formula & space group & case & method & remark & result \\
\hline
Pd$_2$Te$_3$V & P2$_1$/m, #11 & - & r2SCAN+rVV10 & - & N_4d(E$_F$) of Pd in states/(eV·Pd atom) 0.35; N_3d(E$_F$) of V in states/(eV·V atom) 0.85; N_5s(E$_F$) of Te in states/(eV·Te atom) 0.008; N_5p(E$_F$) of Te in states/(eV·Te atom) 0.47 \\
AgNa$_5$P$_2$ & P6$_3$/mmc, #194 & - & r²SCAN & - & principal component of the electric field gradient at the silver site -26.7 ×10²¹ V/m²; electric field gradient asymmetry η at the silver nucleus 0.00; principal component of the electric field gradient at the phosphorus site 1.91 ×10²¹ V/m²; electric field gradient asymmetry η at the phosphorus nucleus 0.00 \\
ScNi4Rh & F-43m & - & r²SCAN & - & first-neighbor distance r(Ni–Ni) 2.35 angstrom; NN Ni–Rh separation 2.77 angstrom; NN Sc–Ni separation 2.78 angstrom \\
SrGeMoO5 & C2/c & - & r2SCAN+U & - & number of 4s electrons per germanium atom in filled states 0.5; normalized first moment of the occupied Ge 4s projected density of states about the VBM -8.80 eV; number of 4p electrons per germanium atom in filled states 1.0; normalized first moment of the occupied Ge 4p projected density of states about the VBM -5.81 eV; number of 4d electrons per molybdenum atom in filled states 3.7; normalized first moment of the occupied Mo 4d projected density of states about the VBM -4.09 eV \\
Mo3S3I & R-3 & - & r²SCAN & - & magnetization M 0.11 Bohr magnetons per atom \\
CoTi$_2$Zr & P4/mmm, #123 & - & r²SCAN & - & average Zr Bader charge -0.05 e; average Ti Bader charge 0.79 e; average Co Bader charge -1.52 e \\
FrCaBiCl6 & P312 & - & r2SCAN+rVV10 & - & volume per atom 37.2 Å3/atom \\
Ga$_2$GeLa$_2$ & Cmcm, #63 & - & r²SCAN & - & N_5d(E$_F$) of La in states/(eV·La atom) 0.60; N_4f(E$_F$) of La in states/(eV·La atom) 0.053; N_4s(E$_F$) of Ga in states/(eV·Ga atom) 0.010; N_4p(E$_F$) of Ga in states/(eV·Ga atom) 0.23; N_4s(E$_F$) of Ge in states/(eV·Ge atom) 0.005; N_4p(E$_F$) of Ge in states/(eV·Ge atom) 0.11 \\
PoRb & Pbam, #55 & - & r2SCAN+rVV10 & - & number of 4p electrons per rubidium atom in filled states 6.0; normalized first moment of the occupied Rb 4p projected density of states about the VBM -11.75 eV; number of 6p electrons per polonium atom in filled states 4.7; normalized first moment of the occupied Po 6p projected density of states about the VBM -1.73 eV \\
NaPb2InI6 & R3 & - & r2SCAN+rVV10 & - & principal component of the electric field gradient at the sodium site 0.055 ×10²¹ V/m²; electric field gradient asymmetry η at the sodium nucleus 0.00; magnitude of the Na quadrupole coupling constant 0.138 MHz; highest pure quadrupole resonance frequency of sodium 0.069 MHz; principal component of the electric field gradient at the indium site 1.07 ×10²¹ V/m²; electric field gradient asymmetry η at the indium nucleus 0.00 \\
CaRh2GaSn & P4/nmm & 119Sn Mössbauer spectrum & r²SCAN & - & Sn Mössbauer isomer shift with respect to CaSnO$_3$ or SnO$_2$ 1.65 mm/s; quadrupolar splitting for Sn 0.53 mm/s; principal component of the electric field gradient at the tin site -6.44 ×10²¹ V/m²; electric field gradient asymmetry η at the tin nucleus 0.00 \\
AuBi$_4$Pd$_2$ & R-3m, #166 & - & r2SCAN+rVV10 & metallic, and in good metals electrons carry most of the heat & bulk/shear modulus ratio 4.93; longitudinal wave speed c$_L$ 3.09 km s⁻¹; transverse elastic wave velocity v$_t$ 1.23 km s⁻¹; v$_m$ 1.40 km s⁻¹; Debye temperature T$_D$ 143 K; minimum lattice thermal conductivity 0.36 W/(m·K) \\
CsSbTl & P-1, #2 & - & r2SCAN+rVV10 & - & reflectivity for light of wavelength 450 nm 43 %; reflectivity for light of wavelength 550 nm 35 %; reflectivity for light of wavelength 633 nm 32 %; reflectivity for light of wavelength 650 nm 32 % \\
Al$_5$Pd$_4$Ru & P4/mmm, #123 & - & r²SCAN & - & imaginary part of the interband dielectric function at 3 eV 5.8; imaginary part of the interband dielectric function at 5 eV 5.9 \\
AsCa$_2$NiO$_6$ & P2$_1$/m, #11 & - & r2SCAN+U & - & antiferromagnetic transition temperature 122 K; MFA critical temperature T$_c$ 251 K; Curie-Weiss temperature θ$_{CW}$ 188 K; magnon bandwidth 238 meV; maximum spin wave speed c$_{max}$ 25 km s⁻¹; minimum spin-wave velocity 9.4 km s⁻¹ \\
Al$_2$Cu$_{15}$La$_2$ & R-3m, #166 & - & r²SCAN & - & reflectivity for light of wavelength 450 nm 55 %; reflectivity for light of wavelength 550 nm 61 %; reflectivity for light of wavelength 633 nm 68 %; reflectivity for light of wavelength 650 nm 70 % \\
CeGa & Cmcm, #63 & - & r²SCAN & - & real part ε$_1$ of the complex permittivity for 633 nm light -0.88; ε$_2$ at 633 nm 20 \\
Cu$_2$ZnZr$_2$ & P4/mbm, #127 & - & r²SCAN & - & bare conduction-electron plasma energy E$_p$ 2.99 eV; minimum Drude plasma frequency over polarization directions 2.14 eV; lowest plasmon frequency 7.64 eV; solar-weighted absorptance of an optically thick sample 43 %; luminous transmittance T$_{lum}$ for a 10 nm thin film 22 %; spectral width of the indefinite-permittivity range 0.00 eV \\
AlPd$_5$Sc & P4/mmm, #123 & - & r²SCAN & - & bare conduction-electron plasma energy E$_p$ 4.34 eV; lowest plasmon frequency 9.17 eV; solar-weighted absorptance of an optically thick sample 46 %; luminous transmittance T$_{lum}$ for a 10 nm thin film 15 %; spectral width of the indefinite-permittivity range 0.00 eV; mean interband ε″ (800–2500 nm) 22 \\
F$_4$HKOTe & P2$_1$, #4 & - & r²SCAN & - & NN H–O separation 0.98 angstrom; NN H–F separation 1.71 angstrom; NN Te–O separation 1.91 angstrom; NN Te–F separation 1.99 angstrom; NN K–F separation 2.58 angstrom \\
Ti2Nb6Ru & C2/m & - & r²SCAN & - & magnitude of the Ru quadrupole coupling constant 65.9 MHz; highest pure quadrupole resonance frequency of ruthenium 18.2 MHz \\
Y3In2Al & P4/mmm & - & r²SCAN & - & imaginary part of the interband dielectric function at 3 eV 13; imaginary part of the interband dielectric function at 5 eV 5.1 \\
As$_2$SbSn & Cm, #8 & - & r2SCAN+rVV10 & - & centre of gravity of the occupied Sb 5p states with respect to the Fermi energy -3.83 eV; number of 4s electrons per arsenic atom in filled states 1.7; centre of gravity of the occupied As 4s states with respect to the Fermi energy -10.93 eV; number of 4p electrons per arsenic atom in filled states 3.5; centre of gravity of the occupied As 4p states with respect to the Fermi energy -3.40 eV \\
Co$_4$FeZr & F-43m, #216 & - & r²SCAN & - & modulus of elasticity in shear 72.3 GPa; Young's modulus E 192 GPa; Poisson ratio 0.33; crystal density 8.32 g/cc; K 183 GPa; universal anisotropy index (5G_V/G$_R$ + K$_V$/K$_R$ − 6) 1.1 \\